silicon, substitutional C neighboring a F interstitial, charge 0, spin 1/2, about Cs symmetry, nucleus: Si with 4 Si at 2.33 to 2.39 Å, 2.39 Å from the atom with the most spin, mean of 2 alike by PBEsol on HSE06 geometries (remark: this charge is never the stable one; probably depends on the cell's size) -> ∫(ρ↑ − ρ↓) dV over the atom's Voronoi cell 0.034 electrons